Calculated properties

At the ωB97M-V/SMD//B3LYP-D4 level, the aqueous oxidation of the Si-Si bond of SiH(SiH3)2-SiH3 (a cluster model of silicon) by H2O2 (3 further explicit waters, etchant at 1 mol/L, multistep oxidation) (remark: this method missed its lab check) shows a gas-phase electronic term ΔE‡_gas of the Gibbs energy of activation at 25 °C of 72.1 kJ mol⁻¹, a solvation contribution to the Gibbs free energy of activation (implicit solvent, 25 °C) of 6.8 kJ mol⁻¹, a contribution of the zero-point energy change to the free energy of activation at 25 °C of -2.0 kJ mol⁻¹, a thermal enthalpy contribution to the Gibbs free energy of activation at 25 °C of -2.8 kJ mol⁻¹ and an activation entropy term −TΔS‡ at 25 °C of 58.1 kJ mol⁻¹.
According to ωB97M-V/SMD//B3LYP-D4, the oxidative attack of CH3C(O)OOH on the Si–H bond of the SiGe model cluster SiH₂(GeH₃)-H in aqueous solution (stepwise oxidation mechanism, 3 additional explicit waters, etchant concentration 1 mol/L) (remark: this method missed its lab check) has a gas-phase electronic term ΔE‡_gas of the Gibbs energy of activation at 25 °C of 106.8 kJ mol⁻¹, a solvation contribution to the Gibbs free energy of activation (implicit solvent, 25 °C) of -13.6 kJ mol⁻¹, a contribution of the zero-point energy change to the free energy of activation at 25 °C of -2.2 kJ mol⁻¹, a thermal enthalpy contribution to the Gibbs free energy of activation at 25 °C of 0.5 kJ mol⁻¹ and an activation entropy term −TΔS‡ at 25 °C of 46.4 kJ mol⁻¹.
According to ωB97M-V/SMD//B3LYP-D4, the aqueous Si(OH)₃-F + H2O reaction (Si–F cleavage assisted by NH₃) (microsolvated by 3 extra waters, 1 mol/L etchant, associative route) (remark: this method missed its lab check) has a gas-phase electronic term ΔE‡_gas of the Gibbs energy of activation at 25 °C of -19.0 kJ mol⁻¹, a solvation contribution to the Gibbs free energy of activation (implicit solvent, 25 °C) of -15.0 kJ mol⁻¹, a contribution of the zero-point energy change to the free energy of activation at 25 °C of 14.1 kJ mol⁻¹, a thermal enthalpy contribution to the Gibbs free energy of activation at 25 °C of -3.5 kJ mol⁻¹ and an activation entropy term −TΔS‡ at 25 °C of 59.9 kJ mol⁻¹.
According to ωB97M-V/SMD//B3LYP-D4, HF-induced Si–Si bond scission in the silicon model cluster Si(OH)₃–SiH₃ in the aqueous phase (microsolvated by 3 extra waters, 1 mol/L etchant, associative route) (remark: this method missed its lab check) has a gas-phase electronic term ΔE‡_gas of the Gibbs energy of activation at 25 °C of 68.7 kJ mol⁻¹, a solvation contribution to the Gibbs free energy of activation (implicit solvent, 25 °C) of -48.1 kJ mol⁻¹, a contribution of the zero-point energy change to the free energy of activation at 25 °C of 2.8 kJ mol⁻¹, a thermal enthalpy contribution to the Gibbs free energy of activation at 25 °C of 0.3 kJ mol⁻¹ and an activation entropy term −TΔS‡ at 25 °C of 47.8 kJ mol⁻¹.